Calculated properties

Compound	Symmetry	System	Functional	Strain normal to the (0001) plane [%]
In1 Mg2 Mo1 O6	R3	-1% biaxial strain in the (0001) plane	r²SCAN	0.824
EuCa6	R-3	+2.4% biaxial strain in the (0001) plane	PBEsol	-0.422